Simulation summary

SnS<sub>2</sub> (space group Pbcn)
functional: r²SCAN
minimum optical phonon frequency ω<sub>min</sub> at the Γ point (imaginary modes negative): 51.35 cm⁻¹

HfBa<sub>2</sub>Se<sub>4</sub> (space group I4/mmm), +1% (001) biaxial strain
functional: PBEsol+D3(BJ)
minimum optical phonon frequency ω<sub>min</sub> at the Γ point (imaginary modes negative): -37.97 cm⁻¹